Simulation summary

1. NiAs-type NbS, (11-20) surface plane, 6.5 Å thick film: SG4 density of states within about 0.2 eV of the Fermi level 0.734 states/eV per atom
2. Cd2HgTe3, film, in (100) orientation,, approximately 14 Å in thickness, {11-20}-oriented in the parent hexagonal frame, selenium in place of the outermost tellurium: r2SCAN meta-GGA ionization energy 5.55 eV
3. SnGeSeTe [#160]: AM05 (remark: doubtful: the gap is so narrow that the bands may be inverted) mean electron effective mass 0.15 m_e
4. Zr2TiSn2Se10 [#156], Al_Sn defect (site 1 of 2), 1/6 substitution: MS1 (remark: doubtful: it includes the strain energy of another functional's geometry) substitution energy -0.44 eV
5. BaCuBSe3 [#12]: r2SCAN meta-GGA mean electron effective mass 0.44 m_e
6. Ti2Mn4Al3 [P-3m1], neutral Ti-on-Al antisite (next to 8 Mn and 6 Ti), 36-atom cell, from the pure elements: PET-OMat-S (machine-learned potential) formation energy 0.33 eV
7. PtTeCl2 [#11], O_Cl defect (1-fold site), 1/16 substitution: DD-RSH-CAM theoretical gap between filled and empty levels 1.208 eV, net spin moment of the cell 1 μB, largest spin moment on one atom 0.463 μB
8. ZnIn2Se4 [#156], 2D form, 2L: r2SCAN+D3(BJ) cleavage energy 0.61 J/m2